{"formula": "double perovskite strontium aluminum niobate", "case": "Na incorporated on the Sr sublattice, Na doping level: 7.14%", "xc": "r2SCAN+rVV10", "calculated largest energy gap near the Fermi level [eV]": 3.535, "calculated HOMO-LUMO energy gap ΔEHL [eV]": 0.000}
{"formula": "Cd3Zn3S4Se2", "sg": "No. 115", "case": "neutral antisite Cd on the Zn sublattice (next to 2 S and 2 Se), 24-atom host supercell", "xc": "r2SCAN", "calculated largest energy gap near the Fermi level [eV]": 1.617, "calculated HOMO-LUMO energy gap ΔEHL [eV]": 1.617}
{"formula": "post-titanite CaGe2O5", "case": "Au incorporated on the Ca sublattice, on 1 of 4 sublattice sites", "xc": "N12", "remark": "doubtful", "calculated largest energy gap near the Fermi level [eV]": 0.818}
{"formula": "MgCd6Te7", "sg": "No. 8", "case": "Ga incorporated on the Cd sublattice (site 3 of 3), on 1 of 12 sublattice sites", "xc": "r2SCAN+D3(BJ)", "calculated largest energy gap near the Fermi level [eV]": 0.976, "calculated HOMO-LUMO energy gap ΔEHL [eV]": 0.000}
{"formula": "MgCd3Zn2O6", "sg": "Pm", "case": "neutral Cd vacancy (site 3 of 3), 24-atom cell", "xc": "PBEsol", "calculated largest energy gap near the Fermi level [eV]": 0.410, "calculated HOMO-LUMO energy gap ΔEHL [eV]": 0.000}
{"formula": "Hg5ZnSeTe5", "sg": "No. 1", "xc": "HISS", "calculated largest energy gap near the Fermi level [eV]": 0.401, "calculated HOMO-LUMO energy gap ΔEHL [eV]": 0.401}
{"formula": "K3Ag3Sb2", "sg": "R-3m", "case": "neutral Sb vacancy, 32-atom cell", "xc": "r2SCAN+rVV10", "calculated largest energy gap near the Fermi level [eV]": 1.160, "calculated HOMO-LUMO energy gap ΔEHL [eV]": 0.000}
{"formula": "modified spinel magnesium orthosilicate", "case": "Mn incorporated on the Mg sublattice (site 1 of 3), on 1 of 8 sublattice sites", "xc": "HSE06", "calculated largest energy gap near the Fermi level [eV]": 4.395, "calculated HOMO-LUMO energy gap ΔEHL [eV]": 4.395, "cell spin magnetic moment [μB]": 5, "largest local magnetic moment (spin contribution) [μB]": 4.364, "measured": "undoped Mg2SiO4 (forsterite, Pnma): band gap = 8.7 eV (300 K, normal-incidence specular reflectance)"}
{"formula": "ZnGeO3", "sg": "Pnma", "case": "B substituting for Ge, 1 in 8", "xc": "r2SCAN", "calculated largest energy gap near the Fermi level [eV]": 1.448, "calculated HOMO-LUMO energy gap ΔEHL [eV]": 1.448}
{"formula": "RbCdIrCl6", "sg": "P312", "case": "neutral Cl vacancy, 27-atom cell", "xc": "r2SCAN+D3(BJ)", "calculated largest energy gap near the Fermi level [eV]": 1.730, "calculated HOMO-LUMO energy gap ΔEHL [eV]": 1.730}
{"formula": "Cd6HgSe7", "sg": "No. 160", "case": "neutral Se vacancy (site 1 of 7), 42-atom host supercell", "xc": "vdW-DF3-opt2", "calculated largest energy gap near the Fermi level [eV]": 0.432, "calculated HOMO-LUMO energy gap ΔEHL [eV]": 0.432}
{"formula": "cubic indium phosphide", "sg": "No. 216", "xc": "revPBE0", "calculated largest energy gap near the Fermi level [eV]": 2.064, "calculated HOMO-LUMO energy gap ΔEHL [eV]": 2.064, "measured": "band gap = 1.35 eV (cubic (-43m))"}
{"formula": "CaLa2HfO6", "sg": "No. 146", "case": "Bi incorporated on the Hf sublattice, on 1 of 4 sublattice sites", "xc": "r2SCAN0", "calculated largest energy gap near the Fermi level [eV]": 2.810, "calculated HOMO-LUMO energy gap ΔEHL [eV]": 2.108, "cell spin magnetic moment [μB]": 1, "largest local magnetic moment (spin contribution) [μB]": 0.178}
{"formula": "Ga4N3P", "sg": "No. 121", "case": "neutral P vacancy, 32-atom host supercell", "xc": "HSE06", "calculated largest energy gap near the Fermi level [eV]": 1.667, "calculated HOMO-LUMO energy gap ΔEHL [eV]": 0.000}
{"formula": "wolframite-type InVO4", "sg": "P2/c", "xc": "MGGAC", "calculated largest energy gap near the Fermi level [eV]": 2.197, "calculated HOMO-LUMO energy gap ΔEHL [eV]": 2.197}
{"formula": "YSc4InN6", "sg": "No. 156", "case": "neutral antisite In on the Sc sublattice (site 4 of 4), 36-atom host supercell", "xc": "HISS+SOC", "calculated largest energy gap near the Fermi level [eV]": 2.266, "calculated HOMO-LUMO energy gap ΔEHL [eV]": 2.266}